formula & symmetry & theory & lowest optical phonon frequency at Γ (imaginary shown as negative) [cm⁻¹] \\
\hline
CuAl3As2Se2 & P-4m2 & DFT (PBEsol) & 58.62 \\